{"formula": "Be3MgSeTe3", "sg": "No. 160", "case": "uniaxial strain ε = -0.8% along [0001]", "xc": "r2SCAN", "min. optical phonon freq. at Γ (imag. as negative) [cm-1]": 38.43}
{"formula": "AlBN2", "sg": "R3m", "xc": "r2SCAN", "min. optical phonon freq. at Γ (imag. as negative) [cm-1]": 167.7, "lattice thermal conductivity at 300 K, averaged over x, y and z [W/(m K)]": 34.44, "in-plane (⊥ c) lattice thermal conductivity at 300 K [W/(m K)]": 36.21, "isotopically pure lattice thermal conductivity κ_pure at 300 K, averaged over x, y and z [W/(m K)]": 35.01}
{"formula": "ordered Hg0.25Zn0.75S0.5Se0.5", "sg": "No. 6", "case": "uniaxial strain ε = +3% along [100]", "xc": "HSE06", "theoretical direct gap E_g,dir [eV]": 1.679, "strain energy per atom [meV atom⁻¹]": 6.342, "uniaxial stress (tension positive) [GPa]": 2.961}
{"formula": "L10 NiFe", "case": "+1.5% equibiaxial strain in (110)", "xc": "vdW-DF2", "min. optical phonon freq. at Γ (imag. as negative) [cm-1]": 160.3}
{"formula": "TaSb4", "sg": "C2/c", "xc": "r2SCAN", "remark": "without LO-TO splitting", "highest optical phonon frequency at Γ [cm-1]": 198}
{"formula": "Au3InSnBi", "sg": "R3", "case": "+5.4% shear strain between [11-20] and [1-100]", "xc": "PBEsol", "remark": "without LO-TO splitting", "highest optical phonon frequency at Γ [cm-1]": 152}
{"formula": "PdTe2 (palladium ditelluride)", "sg": "No. 164", "case": "uniaxial strain ε = -0.75% along [0001]", "xc": "AM05", "remark": "doubtful: the differences between the cells may be largely numerical noise or rounding", "min. optical phonon freq. at Γ (imag. as negative) [cm-1]": 76.50}
{"formula": "ScCu2", "sg": "No. 191", "case": "constrained to the ScZn2 lattice", "xc": "PBEsol", "electronic DOS in a window of about ±0.2 eV centered on the Fermi energy [states/eV per atom]": 0.749, "average Fermi velocity [10⁵ m/s]": 4.219, "Drude plasma energy ħω_p averaged over directions [eV]": 5.292, "bare in-plane plasma frequency ω_p,ab [eV]": 5.768, "Drude plasma frequency for light polarized along c [eV]": 4.179, "bulk resistivity × MFP, directional mean [10⁻¹⁶ Ω m²]": 9.453}
{"formula": "ordered Mg0.5Cd0.25Zn0.25Se", "sg": "No. 115", "case": "+2% equibiaxial strain in (110)", "xc": "PBEsol", "min. optical phonon freq. at Γ (imag. as negative) [cm-1]": 39.43, "orientationally averaged electronic relative permittivity ε_r,∞": 6.007, "n_∞ (orientational average)": 2.451}
{"formula": "InGaAl2N4", "sg": "Amm2", "xc": "LAK", "theoretical direct gap E_g,dir [eV]": 2.494}
{"formula": "ordered Mg0.5Hg0.5GeAs2", "sg": "No. 82", "case": "uniaxial strain ε = +2.4% along [001]", "xc": "PBEsol", "volume [Å3/atom]": 25.0}
{"formula": "AgAlO2", "sg": "Pna21", "case": "+4.5% uniaxial strain along [001], other dimensions held", "xc": "PBEsol", "theoretical direct gap E_g,dir [eV]": 0.881}
{"formula": "SrCaAg2P2", "sg": "P-3m1", "xc": "PBEsol", "remark": "without LO-TO splitting", "highest optical phonon frequency at Γ [cm-1]": 263}
{"formula": "HfPd2Au", "sg": "No. 139", "xc": "PET-OMat-S (machine-learned potential)", "elastic stiffness coefficient c44 [GPa]": 85.82, "Poisson's ratio (Voigt–Reuss–Hill average)": 0.323, "polycrystalline longitudinal elastic wave velocity v_l [km/s]": 4.241, "polycrystalline shear wave velocity [km/s]": 2.170, "Debye temperature from elastic constants [K]": 282.6}
{"formula": "CdSnPAs", "sg": "No. 160", "xc": "r2SCAN", "formation energy per atom [eV atom⁻¹]": -0.15}
{"formula": "CrRh4CuGa2", "sg": "No. 123", "case": "under 2.5 GPa pressure", "xc": "HSE06", "electronic DOS in a window of about ±0.4 eV centered on the Fermi energy [states/eV per atom]": 0.266, "maximum local spin moment [Bohr magnetons]": 3.013}
{"formula": "ordered In0.5Ga0.5", "sg": "No. 63", "xc": "PBEsol", "remark": "without LO-TO splitting", "highest optical phonon frequency at Γ [cm-1]": 141}
{"formula": "GaAuBi2", "sg": "R3m", "case": "at 6 GPa", "xc": "r2SCAN", "electronic DOS in a window of about ±0.2 eV centered on the Fermi energy [states/eV per atom]": 0.383, "average Fermi velocity [10⁵ m/s]": 7.592}
{"formula": "CdGeAs2 (cadmium germanium arsenide)", "sg": "No. 115", "experimental value": "CdGeAs2 (I-42d): formation enthalpy -64.8 kJ/mol", "xc": "r2SCAN", "formation energy per atom [eV atom⁻¹]": -0.08}
{"formula": "LaInSe2", "sg": "Pmn21", "xc": "HSE06", "min. optical phonon freq. at Γ (imag. as negative) [cm-1]": 39.65}
{"formula": "Cs2SF4Cl2", "sg": "No. 87", "xc": "r2SCAN", "hole conductivity effective mass (directional harmonic mean) [m0]": 3.702}
{"formula": "LuCuOS", "sg": "No. 67", "xc": "r²SCAN+D3(BJ)", "hole conductivity effective mass (directional harmonic mean) [m0]": 0.479}
{"formula": "HfTaIr4Zn2", "sg": "No. 123", "xc": "LDA", "remark": "doubtful: it includes the strain energy of another functional's geometry", "formation energy per atom [eV atom⁻¹]": -0.62}
{"formula": "AgAuSn", "sg": "No. 107", "xc": "WC", "theoretical bandgap energy [eV]": 0.00}